Computed values

RbCuCl3 (C2/c, #15) was studied in r2SCAN+rVV10 and HSE06, where its electronic permittivity equals 3.11, its ionic permittivity equals 3.95, its refractive index equals 1.76, its birefringence equals 0.128, its reflectance below the gap equals 0.076 and its electronic polarisability equals 12.2 Å³ per formula unit.
Ba4HfTi3O12 (I4mm, #107) was studied in HSE06, where its electronic permittivity equals 4.82, its refractive index equals 2.20, its birefringence equals 0.055, its reflectance below the gap equals 0.140 and its electronic polarisability equals 35.6 Å³ per formula unit.
Within r2SCAN and r2SCAN+rVV10, SrAl2As2 (R-3m, #166) is found to have an electronic permittivity of 9.81, an ionic permittivity of 4.28, a refractive index of 3.13, a birefringence of 0.101, a reflectance below the gap of 0.266 and an electronic polarisability of 21.9 Å³ per formula unit.
TiGeO4 (P2_1/c, #14) was studied in HSE06, where its electronic permittivity equals 5.00, its refractive index equals 2.24, its birefringence equals 0.149, its reflectance below the gap equals 0.146 and its electronic polarisability equals 8.08 Å³ per formula unit.
Within r2SCAN, BaZn(CO3)2 (R-3, #148) (remark: has imaginary modes) is found to have an electronic permittivity of 2.90, a refractive index of 1.70, a birefringence of 0.190, a reflectance below the gap of 0.068, an electronic polarisability of 11.5 Å³ per formula unit and a highest polar longitudinal frequency of 1552 cm-1.
Within HSE06, ZnC4N2H4I2 (P2_1/m, #11) is found to have an electronic permittivity of 3.24, a refractive index of 1.80, a birefringence of 0.216, a reflectance below the gap of 0.082 and an electronic polarisability of 21.8 Å³ per formula unit.
Within r2SCAN+U and HSE06, ZnMnWO6 (P4_2nm, #102) is found to have an electronic permittivity of 6.43, an ionic permittivity of 20.6, a refractive index of 2.54, a birefringence of 0.100, a reflectance below the gap of 0.189 and an electronic polarisability of 14.4 Å³ per formula unit.
SrGe6N8 (Imm2, #44) was studied in r2SCAN, where its electronic permittivity equals 5.01, its ionic permittivity equals 12.8, its refractive index equals 2.24, its birefringence equals 0.052, its reflectance below the gap equals 0.146 and its electronic polarisability equals 27.8 Å³ per formula unit.
Within r2SCAN, BiInGeO5 (C2/c) (remark: has imaginary modes) is found to have an electronic permittivity of 4.62, a refractive index of 2.15, a birefringence of 0.049, a reflectance below the gap of 0.133, an electronic polarisability of 14.1 Å³ per formula unit and a highest polar longitudinal frequency of 793 cm-1.
Within HSE06, Pb3Mn5V2O16 (P-3m1, #164) is found to have an electronic permittivity of 6.03, a refractive index of 2.46, a birefringence of 0.146, a reflectance below the gap of 0.178 and an electronic polarisability of 48.5 Å³ per formula unit.
Within r2SCAN and r2SCAN+rVV10, TlBiTe2 (R-3m, #166) is found to have an electronic permittivity of 23.3, an ionic permittivity of 72.0, a refractive index of 4.82, a birefringence of 0.275, a reflectance below the gap of 0.431 and an electronic polarisability of 29.2 Å³ per formula unit.
Within r2SCAN and r2SCAN+rVV10, BaSn2S3 (P21/m) is found to have an electronic permittivity of 7.96, an ionic permittivity of 12.7, a refractive index of 2.82, a birefringence of 0.076, a reflectance below the gap of 0.227 and an electronic polarisability of 26.9 Å³ per formula unit.
Within HSE06, K2TeO3 (P-3, #147) is found to have an electronic permittivity of 2.63, a refractive index of 1.62, a birefringence of 0.057, a reflectance below the gap of 0.056 and an electronic polarisability of 10.1 Å³ per formula unit.
MgZnTe2 (Pmc2_1, #26) was studied in HSE06, where its electronic permittivity equals 6.01, its refractive index equals 2.45, its birefringence equals 0.035, its reflectance below the gap equals 0.177 and its electronic polarisability equals 18.4 Å³ per formula unit.
SrIr2O6 (P-31m, #162) was studied in r2SCAN and PBEsol+U, where its electronic permittivity equals 17.8, its ionic permittivity equals 4.75, its refractive index equals 4.22, its birefringence equals 2.446, its reflectance below the gap equals 0.380 and its electronic polarisability equals 25.6 Å³ per formula unit.
Within r2SCAN and PBEsol+U, BiRuO4 (Cmcm, #63) is found to have an electronic permittivity of 14.7, an ionic permittivity of 59.7, a refractive index of 3.83, a birefringence of 0.891, a reflectance below the gap of 0.343 and an electronic polarisability of 15.2 Å³ per formula unit.